Computed values

3C-SiC, iron substitutional on silicon (FeSi), 3C polytype, charge +2, spin 1, about Td symmetry, nucleus: C with 1 Fe at 1.91 Å and 3 Si at 1.92 Å, 1.91 Å from the atom with the most spin, mean of 4 alike; HSE06 (remark: may be spin-contaminated); smallest-magnitude principal value of the ¹³C hyperfine tensor -6.20 MHz; intermediate-magnitude principal value of the ¹³C hyperfine tensor -6.20 MHz; principal ¹³C hyperfine coupling constant of largest magnitude -25.1 MHz; core spin-polarisation contribution to the ¹³C Fermi contact term 9.86 MHz
elementary step AlH2Br* → AlHBr* + H* on D0₂₃-type ZrAl3(110) with Al termination; optB88-vdW//rev-vdW-DF2 (remark: this method puts whole depositions too far uphill); reaction energy with each species adsorbed separately 0.22 eV
bare In0.5Ga0.5As(110) surface, surface As atom (bonded to Ga and In, and to N of the adsorbate; 1.2 Å above the adsorbate-free surface's top heavy atom) beside reacted NF3 (split into F2N (on As) and F (on Ga and In)), 0.69 nm⁻² coverage; r²SCAN+rVV10 (remark: the alloy is an ordered stand-in; other products may be lower); internuclear distance of the arsenic-gallium bond 2.45 Å; internuclear distance of the arsenic-indium bond 2.68 Å; interatomic distance of the As-N bond (substrate to adsorbate) 2.01 Å
tetragonal (P4mm) PbTiO3(001) sandwiched between short-circuited Al(001) electrodes, film of 16 cation layers, bottom termination TiO2, top termination PbO, face-centred cubic Al electrodes matched to the film lattice, ideal abrupt interfaces, single-domain, P directed toward the bottom interface; LDA on r²SCAN+rVV10 geometries (remark: not checked against measurements; an electrode reconstructed; sensitive to the k-mesh; carriers spilled into the film in r2SCAN+rVV10, so barriers and fields reflect a pinned band edge, not the interface); internal electric field along the film normal (positive along the polarization) -2.3 MV/cm